Calculated properties

We ran r²SCAN on Pb3Zn3S2Se4 (P4mm, No. 99) and found that its volume is 24.4 Å³/atom.
When WCrS2Se2 (P3m1, No. 156) is calculated with rev-vdW-DF2, the lattice constant a is 3.181 Å, the lattice constant c is 12.57 Å, the density is 6.904 g/cm³ and the mean distance to the nearest neighbour is 2.403 Å.
When RuAl (ruthenium aluminide) (Pm-3m, No. 221) (in the NiAl lattice) is calculated with SevenNet-l3i5 (machine-learned potential), the longitudinal speed of sound in a polycrystal is 7.276 km/s, the transverse speed of sound in a polycrystal is 3.634 km/s and the elastic Debye temperature is 529.9 K.
We ran r²SCAN on copper zinc gallium selenide (CuZn2GaSe4) (I-42m, No. 121) (in the CuCd2GaSe4 lattice) and found that its computed smallest direct gap is 0.502 eV.
When Cd6S3Se2Te (P3m1, No. 156) (-0.75% (0001) biaxial strain) is calculated with GGA-PBE, the energy relative to the unstrained cell is 0.905 meV/atom and the mean in-plane stress, positive in tension is -0.596 GPa.
We ran SevenNet-0 (machine-learned potential) on TiSiO4 (titanium orthosilicate) (C2, No. 5) and found that its volume is 20.9 Å³/atom.
When intermetallic RuNi (R-3m, No. 166) is calculated with PW91, the density of states within about 0.2 eV of the Fermi level is 1.409 states/eV per atom.
When a sheet of SnPtS4 is calculated with GGA-PBEsol, the computed smallest direct gap is 1.688 eV.
When AuHO (Aem2, No. 39) ((100) biaxial strain, ε_∥ = -2.4%, ε_⊥ = 0) is calculated with r²SCAN+D3(BJ), the hole mass (harmonic mean over directions) is 0.417 m_e, the energy relative to the unstrained cell is 5.231 meV/atom and the mean in-plane stress, positive in tension is -2.512 GPa.
We ran LDA on Bi2Sb2Se3STe2 (Cm, No. 8) and found that its computed band gap is 0.37 eV.
We ran HSE on GaBP2 (P-6m2) and found that its computed band gap is 1.46 eV.
When vanadium tin oxide (VSnO4) (Cmmm, No. 65) (at p = 3 GPa) is calculated with GGA-PBEsol, the volume is 10.8 Å³/atom.
When Pd2TiNiGe2 (P-6m2) is calculated with PET-OMat-S (machine-learned potential), the elastic constant C11 is 145.3 GPa, the elastic constant C12 is 202.5 GPa, the elastic constant C13 is 74.53 GPa, the elastic constant C33 is 276.9 GPa and the elastic constant C44 is 9.15 GPa.
We ran Stillinger-Weber (force field) on Hg2SSe (P3m1, No. 156) ((0001) biaxial strain, ε_∥ = -2.25%, ε_⊥ = 0) and found that its lowest optical phonon at the zone centre (negative if imaginary) is 49.78 cm⁻¹.
When NiCr2S4 (Fd-3m) is calculated with r²SCAN (remark: doubtful: it includes the strain energy of another functional's geometry), the formation energy is -0.86 eV/atom.
When FeSi-type RuSi (P213) (+1.5% uniaxial strain along [001], other dimensions held) is calculated with GGA-PBE, the energy relative to the unstrained cell is 2.271 meV/atom and the uniaxial stress, positive in tension is 4.104 GPa.